Simulation summary

Within PBEsol ΔSCF on r2SCAN+rVV10 geometries, a surface Hf atom (bonded to 6 O, and to N of the adsorbate; 1.1 Å below the adsorbate-free surface's top heavy atom) beside the adsorbed product of the step O-Hf(C5H5)(NMe2)2* + H2O → O-Hf(C5H5)(NMe2)(OH)* + HNMe2 (earlier: HfCp(NMe2)3 binds at O-H and loses NMe2 as HNMe2) on HfO2(001) (monoclinic, hydroxylated, bridging OH at 7.6 nm⁻²) (coverage 0.95 per nm²) (remark: its lab check passed, but had no case like this; its calibration, in a metal, may not carry over; the product may have lower forms; less sure for a transition metal in a compound) is found to have a binding energy Eb of the hafnium 4f7/2 level with respect to the vacuum level of the surface without adsorbates (calibrated to one measured line) of 21.14 eV.